DFT results

crystal	space group	case	theory	volume [Å3/atom]
rhombohedral MgRu$_4$Ti$_3$	R$\bar{3}$m	+1% biaxial strain in the (0001) plane	r2SCAN+SOC	14.6
MgZn3S2Se2	R3m	-	SevenNet-l3i5 (machine-learned potential)	22.6
monoclinic Ni$_2$PtSi$_4$Ti	Pm	-1% uniaxial strain along [001]	r2SCAN meta-GGA	13.7
orthorhombic Ba$_4$SSe$_4$Sr	Immm	-	r2SCAN meta-GGA	34.9